Simulation summary

Formula  Space group  Functional  Remark  Energy of mixing from MgSe and BaSe in the Fm-3m structure [meV/atom]
Ba3MgSe4  Pm-3m  r2SCAN meta-GGA  doubtful: the cell and its end members may not have kept one structure  205.2